DFT results

Calculations on Sc(CH3NCH2)(N(CH3)2) adsorbed on Sc/Si-terminated ScSi(010) (axes c < a < b) with rev-vdW-DF2 (remark: this method missed its lab check) yield a formation energy (against Sc(s), CH4(g), NH3(g) and H2(g)) of 0.95 eV.

With LAK on r2SCAN geometries, we obtain for an O atom (bonded to 3 In and 1 Zn; 3.28 Å from the defect) at interstitial H (charge -1; as H on metal; nearest metals Zn at 1.6 Å, In at 1.9 Å, In at 2.3 Å, Zn at 3.0 Å and Zn at 3.5 Å) in amorphous multicomponent oxide with In, Ga and Zn cations in a mole ratio of 3:1:1 (remark: such values missed their lab check; a learned potential made the glass; usually not the lowest form at this charge) a quadrupole coupling C_Q of ¹⁷O of 2.41 MHz.

Calculations on the band of the skeletal bend at N bonded to two C, Hf and Ir (mixed with the Hf-N stretch of N bonded to two C, Hf and Ir; the higher in wavenumber of 2 such; one mode per cell) at the reacting site after the step Hf(NMe2)4 → Hf(NMe2)3* + NMe2* on adsorbate-free Ir(111) (1.0 nm² cell) with DFT (PBEsol) (remark: such values missed their lab check in r2SCAN+rVV10; the product may have lower forms) yield a harmonic wavenumber of 520 cm-1.

Calculations on an F atom (bonded to Si, and to Hf of the surface; F-Si 1.80 Å, F-surface Hf 2.19 Å) of intact adsorbed SiF4 on bare monoclinic-phase HfO2 (-111) substrate (coverage 0.76 per nm²) with HSE06 ΔSCF on r2SCAN+rVV10 geometries (remark: its lab check passed, but had no case like this; at best metastable, as a reacted form is lower) yield a core-level F 1s binding energy (from the vacuum level of the adsorbate-free surface, calibrated to one measured line) of 690.76 eV.

Calculations on adsorbed N2O on clean GaAs(110) (coverage 0.74 per nm², intact) with HSE06-D3//r2SCAN+rVV10 (remark: the same calculation in r2SCAN+rVV10 missed its lab check; at best metastable, as a reacted form is lower in r2SCAN+rVV10) yield an adsorption energy (negative if bound) of -0.33 eV.

Calculations on the reaction SiH3(NiPr2) → SiH3* + NiPr2* (dissociative adsorption) on clean anatase-TiO2(101) (1.16 nm² cell) with r2SCAN+rVV10 yield a Si-O distance at the transition state (a bond that the reaction forms) of 1.75 Å, a N-Ti distance at the transition state (a bond that the reaction forms) of 2.25 Å and a Si-N distance at the transition state (a bond that the reaction breaks) of 2.08 Å.

Calculations on an O atom (bonded to 1 In and 2 Ga; 2.63 Å from the defect) at an O vacancy (charge +2; the missing O was bonded to 2 In and 1 Ga; nearest metals In at 1.7 Å, Ga at 2.1 Å, In at 2.5 Å, Ga at 2.8 Å and Zn at 3.0 Å) in amorphous multicomponent oxide with In, Ga and Zn cations in a mole ratio of 2:3:1 with DFT (r2SCAN) (remark: not checked against measurements; a learned potential made the glass; includes a lasting rearrangement of the glass; without the cell's charged background, about 0.2 eV higher per unit of positive charge; with the core hole its sign may differ) yield an initial-state O 1s binding-energy shift (relative to its element's mean in the defect-free film) of 0.70 eV and an initial-state O 1s binding-energy shift (relative to the same atom without the defect) of 0.99 eV.

Calculations on an O atom (of a hydroxyl; neighbours In at 2.15 Å (which has 5 O), In at 2.34 Å (6 O), In at 2.52 Å (5 O); H at 0.978 Å; 0.98 Å from the defect) at interstitial H (charge +1; as a hydroxyl; nearest metals In at 2.6 Å, In at 2.7 Å, In at 2.8 Å, In at 2.9 Å and Ga at 3.1 Å) in amorphous multicomponent oxide with In, Ga and Zn cations in a mole ratio of 4:2:3 with r2SCAN with half a core hole (remark: such values missed their lab check; a learned potential made the glass) yield a shift of the onset of the O K-edge absorption (relative to the same atom without the defect) of 2.38 eV and a shift of the centroid of the O K-edge absorption (relative to the same atom without the defect) of 1.29 eV.

With DFT (PBEsol), we obtain for solute Mo at the coherent Ir(111)/Ru(0001) heterointerface (one solute atom per 0.77 nm², matched at 1:1 surface cells, rotated by 0°, Ru strained by 0.5% and 0.5%) (remark: not checked against measurements; an idealized interface, with no sites tried inside the Ru) a segregation energy from a substitutional site in bulk Ir (negative if bound) (most stable site) of 0.16 eV.

Calculations on F transfer from adsorbed SiF2N(CH3)2 to the Mo/Si-terminated tetragonal MoSi2(110) surface to give SiFN(CH3)2* and F* with r2SCAN+rVV10//rev-vdW-DF2 (remark: the same calculation in rev-vdW-DF2 missed its lab check) yield an activation barrier from the adsorbed reactant of 1.24 eV.

Calculations on a surface Zn atom (bonded to 4 O; 1.2 Å below the adsorbate-free surface's top heavy atom) beside intact adsorbed trisilylamine on hydroxylated w-ZnO(0001) with a bridging OH coverage of 5.6 nm⁻² (coverage 0.92 per nm²) with r2SCAN ΔSCF on r2SCAN+rVV10 geometries (remark: its lab check passed, but had no case like this; the slab has an unscreened polarization field; at best metastable, as a reacted form is lower; a bond of the surface opens) yield a final-state (screening) part of the Zn 2p3/2 shift (relative to the substrate's own line) of 0.11 eV.

Calculations on the decomposition of Ni(CO)4* to Ni(CO)3* + CO* on I-covered Ni/Si-terminated NiSi(111) at 4.3 I/nm² (1.16 nm² cell) with RPBE//rev-vdW-DF2 (remark: it binds differently on the clean surface; the clean surface's value is doubtful) yield an energy of the transition state less that on the clean surface, both relative to the gas of 1.54 eV.